Computed values

formula  symmetry  case  theory  result  experimental value
wurtz-stannite Cu2ZnSiS4  -  P = 2.5 GPa  HSE06  calculated band-gap energy 2.83 eV  Cu2ZnSiS4 (wurtz-stannite, Pmn21) at ambient pressure: band gap = 2.99 eV (indirect, E perpendicular to c, extrapolated to 0 K)
Al6P5As  C222  uniaxial [010] strain of +1.6%  PBEsol  lowest optical-branch frequency at the BZ center (negative for an imaginary mode) 107.5 cm⁻¹; directionally averaged lattice thermal conductivity κL at 300 K 39.09 W/mK; isotropic average of the lattice thermal conductivity tensor at 300 K in the absence of isotopic disorder 39.09 W/mK  -
KSnO3  P4mm  -  PBEsol  polarization-averaged intraband plasma energy 2.150 eV; intraband plasma energy for polarisation parallel to the basal plane 2.620 eV; ωp ∥ c 0.369 eV; ρ0λ averaged over transport directions 20.02 10⁻¹⁶ Ω m²; ab-plane ρ × λ 14.14 10⁻¹⁶ Ω m²; ρλ along the c-axis 119.3 10⁻¹⁶ Ω m²  -
YNbO4  P2/c  -  SevenNet-0+D3(BJ) (machine-learned potential)  polycrystalline shear modulus in the Voigt-Reuss-Hill approximation 59.70 GPa; VRH-averaged elastic modulus E 157.5 GPa; maximum zone-centre vibrational frequency of the computational cell 769.5 cm⁻¹; Poisson's ratio (Hill) 0.319; longitudinal wave velocity of the polycrystalline aggregate 6.400 km s⁻¹; isotropic aggregate VS 3.300 km s⁻¹  -